{"formula": "Pb3Sn2S2Se3", "sg": "R3m", "case": "-1.5% biaxial strain in the (11-20) plane, other dimensions held", "xc": "DFT-PBEsol", "ΔE vs. the undeformed cell [meV per atom]": 5.146, "half-trace of the in-plane stress tensor (compression negative) [GPa]": -2.149}
{"formula": "KAgC2", "sg": "P4/mmm, #123", "case": "under biaxial strain of -2.25% in the (110) plane, other dimensions fixed", "xc": "DFT-r2SCAN", "ΔE vs. the undeformed cell [meV per atom]": 13.97, "half-trace of the in-plane stress tensor (compression negative) [GPa]": -4.449}
{"formula": "K2S", "sg": "Fm-3m, #225", "case": "+1% [111] uniaxial strain", "xc": "DFT-PBEsol", "ΔE vs. the undeformed cell [meV per atom]": 0.215, "σ (uniaxial, tension positive) [GPa]": 0.231}
{"formula": "RbPtO6Cl", "sg": "P312, #149", "case": "-0.5% [0001] uniaxial strain", "xc": "DFT-r2SCAN", "ΔE vs. the undeformed cell [meV per atom]": 0.072, "σ (uniaxial, tension positive) [GPa]": -0.314}
{"formula": "LaCu4In", "sg": "F-43m, #216", "case": "(001) biaxial strain, ε = +1%", "xc": "DFT-r2SCAN", "ΔE vs. the undeformed cell [meV per atom]": 1.297, "half-trace of the in-plane stress tensor (compression negative) [GPa]": 1.228}
{"formula": "GaN", "sg": "R3m, #160", "case": "under biaxial strain of +1.6% in the (0001) plane, other dimensions fixed", "xc": "Tersoff (force field)", "ΔE vs. the undeformed cell [meV per atom]": 8.785, "half-trace of the in-plane stress tensor (compression negative) [GPa]": 7.466}
{"formula": "2H-MoTe2", "sg": "P6_3/mmc, #194", "case": "+1% [11-20] uniaxial strain", "xc": "rev-vdW-DF2", "ΔE vs. the undeformed cell [meV per atom]": 0.833, "σ (uniaxial, tension positive) [GPa]": 1.078}
{"formula": "alpha-GeTe", "sg": "R3m", "case": "+0.5% uniaxial strain along [1-100]", "xc": "DFT (LDA)", "ΔE vs. the undeformed cell [meV per atom]": 0.161, "σ (uniaxial, tension positive) [GPa]": 0.396}
{"formula": "AgCNS", "sg": "Pnnm, #58", "case": "(001) biaxial strain, ε = +0.75%", "xc": "DFT (LDA)", "ΔE vs. the undeformed cell [meV per atom]": 0.265, "half-trace of the in-plane stress tensor (compression negative) [GPa]": 0.291}
{"formula": "KGaSnS4", "sg": "I-4", "case": "+0.75% biaxial strain in the (001) plane", "xc": "DFT-PBEsol", "ΔE vs. the undeformed cell [meV per atom]": 0.383, "half-trace of the in-plane stress tensor (compression negative) [GPa]": 0.293}
{"formula": "SrZrSi2O7", "sg": "C2, #5", "case": "(001) biaxial strain, ε = +2%", "xc": "r²SCAN+D3(BJ)", "ΔE vs. the undeformed cell [meV per atom]": 6.540, "half-trace of the in-plane stress tensor (compression negative) [GPa]": 4.092}
{"formula": "ordered Hf0.5Zr0.5Mn2", "sg": "F-43m, #216", "case": "+0.5% [110] uniaxial strain", "xc": "DFT-HSE06", "remark": "doubtful", "ΔE vs. the undeformed cell [meV per atom]": 0.256, "σ (uniaxial, tension positive) [GPa]": 0.874}